Computed values

Task: estimate the ωB97M(2) with measured sublimation enthalpies and rev-vdW-DF2's formation energy of the solid result for the reaction 1/2 [RuF5]2(g) + 9/8 Si2H6(g) → RuSi(s) + 5/4 SiF4(g) + 27/8 H2(g) (remark: the same calculation in ωB97M-V missed its lab check).
Answer: ΔHr at 298 K -12.78 eV

Q: What does CCSD(T) with measured sublimation enthalpies give for the reaction Mo(CH2CHCH2)4(g) + 12 H2O2(g) → Mo(s) + 12 CO2(g) + 22 H2(g)?
A: The ΔHr at 298 K is -35.03 eV.

Q: What does ωB97M(2) with measured sublimation enthalpies and rev-vdW-DF2's formation energy of the solid give for the reaction Ta(N(CH3)2)5(g) + Si2Cl6(g) + 1/2 H2(g) → TaSi2(s) + 5 HCN(g) + 5 CH4(g) + 6 HCl(g) (remark: the same calculation in ωB97M-V missed its lab check)?
A: The ΔHr at 298 K is 8.26 eV.

Q: What does ωB97M(2) with measured sublimation enthalpies give for the reaction Co(tmeda)Cl2(g) + 1/2 SiH2I2(g) → Co(s) + tmeda(g) + 1/2 SiCl2(g) + 1/2 I2(g) + HCl(g) (tmeda: tetramethylethylenediamine) (remark: the same calculation in ωB97M-V missed its lab check)?
A: The ΔHr at 298 K is 2.28 eV.

Task: estimate the CCSD(T) with measured sublimation enthalpies result for the reaction Ru(Me-amd)2(CO)2(g) + 4 O2(g) → Ru(s) + 4 CO2(g) + 4 HCN(g) + 2 CO(g) + 7 H2(g) (Me-amd: N,N'-dimethylacetamidinate).
Answer: ΔHr at 298 K -10.52 eV

Task: estimate the ωB97M(2) with measured sublimation enthalpies and rev-vdW-DF2's formation energy of the solid result for the reaction TiBr4(g) + SiCl4(g) + 4 H2(g) → TiSi(s) + 4 HBr(g) + 4 HCl(g) (remark: the same calculation in ωB97M-V missed its lab check).
Answer: ΔHr at 298 K 5.78 eV

Task: estimate the ωB97M(2) with measured sublimation enthalpies and rev-vdW-DF2's formation energy of the solid result for the reaction Co(CO)3(NO)(g) + 9/4 SiH3Cl(g) → CoSi2(s) + 1/4 SiCl2(g) + 3 CO(g) + 7/4 HCl(g) + NH3(g) + H2O(g) (remark: the same calculation in ωB97M-V missed its lab check).
Answer: ΔHr at 298 K 0.22 eV

Task: estimate the ωB97M(2) with measured sublimation enthalpies and rev-vdW-DF2's formation energy of the solid result for the reaction Ti(CH3CH(CH3)O)4(g) + 6 Al(CH3)2Cl(g) → Al3Ti(s) + 3 Al(CH3)Cl2(g) + 4 CH3CHCH2(g) + 4 CO(g) + 8 H2(g) + 5 CH3(g) (remark: the same calculation in ωB97M-V missed its lab check).
Answer: ΔHr at 298 K 20.59 eV

Task: estimate the ωB97M-V with measured sublimation enthalpies and rev-vdW-DF2's formation energy of the solid result for the reaction Nb(N(CH3)2)5(g) + 15/2 SiH2I2(g) → NbSi2(s) + 2 SiI4(g) + 7/2 SiI2(g) + 5 HCN(g) + 10 H2(g) + 5 CH4(g) (remark: this method missed its lab check).
Answer: ΔHr at 298 K 7.44 eV

Q: What does ωB97M(2) with measured sublimation enthalpies and rev-vdW-DF2's formation energy of the solid give for the reaction MoF5(g) + 13/2 SiH2Cl2(g) → MoSi2(s) + 13/4 SiCl4(g) + 5/4 SiF4(g) + 13/2 H2(g), per MoF5 consumed (remark: the same calculation in ωB97M-V missed its lab check)?
A: The ΔHr at 298 K is -8.91 eV.

Q: What does CCSD(T) with measured sublimation enthalpies give for the reaction Rh(acac)(cod)(g) + 3/4 CH3CH2OH(g) → Rh(s) + 7/4 CH2CO(g) + 5 C2H4(g) + CO(g) (acac: acetylacetonate, cod: 1,5-cyclooctadiene)?
A: The ΔHr at 298 K is 5.36 eV.

Task: estimate the ωB97M-V with measured sublimation enthalpies and rev-vdW-DF2's formation energy of the solid result for the reaction 2 Ir(CH2CHCH2)(CO)3(g) + 9 AlH(CH3)2(g) → Ir2Al9(s) + 12 C2H2(g) + 6 CO(g) + 49/2 H2(g) (remark: this method missed its lab check).
Answer: ΔHr at 298 K 25.79 eV

Q: What does ωB97M(2) with measured sublimation enthalpies and rev-vdW-DF2's formation energy of the solid give for the reaction Ti(CH3CH(CH3)O)4(g) + 4 SiHCl3(g) → TiSi2(s) + 2 SiCl4(g) + 4 CH3C(CH3)O(g) + 2 H2(g) + 4 HCl(g) (remark: the same calculation in ωB97M-V missed its lab check)?
A: The ΔHr at 298 K is 7.66 eV.

Q: What does CCSD(T) with measured sublimation enthalpies and rev-vdW-DF2's formation energy of the solid give for the reaction Al(CH3CH(CH2)CH3)3(g) + RhH(PF3)4(g) → RhAl(s) + 3 CH3C(CH2)CH3(g) + 4 PF3(g) + 2 H2(g)?
A: The ΔHr at 298 K is 1.65 eV.

Task: estimate the CCSD(T) with measured sublimation enthalpies result for the reaction IrCp(CO)2(g) + 29/2 H2O2(g) → Ir(s) + 7 CO2(g) + 17 H2O(g).
Answer: ΔHr at 298 K -48.96 eV

Q: What does ωB97M-V with measured sublimation enthalpies and rev-vdW-DF2's formation energy of the solid give for the reaction 1/2 [ScCl3]2(g) + 3 [AlI3]2(g) + 6 H2(g) → Al3Sc(s) + 3 AlClI2(g) + 12 HI(g) (remark: this method missed its lab check)?
A: The ΔHr at 298 K is 14.52 eV.

Q: What does ωB97M(2) with measured sublimation enthalpies and rev-vdW-DF2's formation energy of the solid give for the reaction 2 Ru(Me-amd)2(CO)2(g) + 3 SiH4(g) → Ru2Si3(s) + 6 C2H4(g) + 4 HCN(g) + 4 CO(g) + 4 H2(g) + 4 NH3(g) (Me-amd: N,N'-dimethylacetamidinate) (remark: the same calculation in ωB97M-V missed its lab check)?
A: The ΔHr at 298 K is 5.08 eV.

Task: estimate the CCSD(T) with measured sublimation enthalpies and rev-vdW-DF2's formation energy of the solid result for the reaction RuF5(g) + 7 [Al(CH3)2Cl]2(g) → RuAl2(s) + 5 Al(CH3)2F(g) + 7 Al(CH3)Cl2(g) + 11 CH3(g).
Answer: ΔHr at 298 K 13.52 eV

Q: What does ωB97M-V with measured sublimation enthalpies and rev-vdW-DF2's formation energy of the solid give for the reaction Ru(CO)5(g) + 6 AlH3(N(CH3)3)(g) → RuAl6(s) + 6 N(CH3)3(g) + 5 CO(g) + 9 H2(g) (remark: this method missed its lab check)?
A: The ΔHr at 298 K is 0.28 eV.

Q: What does ωB97M-V with measured sublimation enthalpies and rev-vdW-DF2's formation energy of the solid give for the reaction Ni(iPr-amd)2(g) + 2 SiH4(g) → NiSi2(s) + 2 CH3CH(CH3)NCHCH3(g) + 2/3 CH3CHCH2(g) + 2 CH3CN(g) + 5 H2(g) (iPr-amd: N,N'-diisopropylacetamidinate) (remark: this method missed its lab check)?
A: The ΔHr at 298 K is 0.68 eV.

Task: estimate the ωB97M(2) with measured sublimation enthalpies and rev-vdW-DF2's formation energy of the solid result for the reaction Al(N(CH3)2)3(g) + IrF6(g) + 3/2 H2(g) → IrAl(s) + 3 CH3NCH2(g) + 6 HF(g) (remark: the same calculation in ωB97M-V missed its lab check).
Answer: ΔHr at 298 K -4.69 eV